Simulation summary

crystal	space group	system	functional	density of states within about 0.4 eV of the Fermi level [states/eV per atom]	spin polarisation near the Fermi level [%]	net spin moment of the cell [μB]	largest spin moment on one atom [μB]
Ni3Fe2Ca	P6/mmm, No. 191	neutral Ni monovacancy, simulation box of 36 atoms	BEEF-vdW	0.823	-63.48	41.81	2.773